Compound	Symmetry	Case	Functional	Remark	Result
ZnBa2Se3	Pnma	neutral native Se interstitial, 48-atom cell, from the pure elements	DFT (PBEsol)	-	defect formation enthalpy ΔHf 1.3 eV
Al2MgBaSi (0 1 0)	Imm2	9.2 Å film	DFT (PBEsol)	-	E_vac − EF 3.4 eV
A15 Mo3Si	Pm-3n	Co substituting for Mo, 1 in 24	HSE12s	-	electronic density of states near the Fermi level (within about 0.4 eV) 0.382 states/eV per atom; degree of spin polarisation around EF 1.05 %; cell spin magnetic moment 2.784 μ_B; maximum site-projected spin moment 2.451 μ_B
Pd3NiSr4Se8	C2/m	-	SevenNet-0 (machine-learned potential)	-	cell volume per atom 26 Å3/atom
IrAsTe	Pca21	-	DFT (r2SCAN)	-	E_form -0.5 eV per atom
Zn2HgS3	P21	-	DFT (PBEsol)	doubtful: it relaxed to a cell whose proportions differ from the given one's by over 8%; without LO-TO splitting	highest optical phonon frequency at Γ 329 cm^-1
Cu7LaO12	Im-3	-	PBEsol+DMFT	-	largest persistent d-electron local moment in the paramagnet 0.155 μ_B; maximum instantaneous local moment of a d shell 0.984 μ_B
CoPt6Sn	P4/mmm	neutral Sn vacancy, 32-atom cell	r²SCAN+rVV10	-	electronic density of states near the Fermi level (within about 0.4 eV) 0.763 states/eV per atom; cell spin magnetic moment 0.000 μ_B; maximum site-projected spin moment 2.428 μ_B
In4AgCu3Te8	R3m	-	DFT (PBEsol)	-	theoretical electronic band gap 0.0 eV
BiSb3Te6	Pm	2D form, 1 layer	DFT-LDA	-	ionization potential (IP) 5.2 eV
antifluorite Mg2Ge	Fm-3m	As substituting for Mg, 1 in 32	DSH	doubtful	cell spin magnetic moment 1 μ_B
Ag3CuGe2S6	P1	-	DFT (r2SCAN)	-	electron band mass 0.15 mₑ
Pt8Ag	P-31m	(0001) surface, 13.6 Å film	DFT-LDA	doubtful	electronic density of states near the Fermi level (within about 0.2 eV) 1.657 states/eV per atom
Al8PtNi3Ru4	I4/mmm	-	DFT (PBEsol)	-	electronic density of states near the Fermi level (within about 0.4 eV) 0.257 states/eV per atom; mixing energy relative to RuPtAl2 and RuNiAl2 in the P4/mmm structure -1.665 meV/atom
Sn5CdTeS5	Cm	-	WC	doubtful: it includes the strain energy of another functional's geometry	mixing energy relative to CdSn5Te6 and CdSn5S6 in the C2/m structure 40.79 meV/atom
Sb2OS2	Cmc21	(100) surface, 5.8 Å film	WC	doubtful: the cells may differ in a second way, such as a distortion that only some of them made, so their differences needn't come from the stated change	ionization potential (IP) 5.2 eV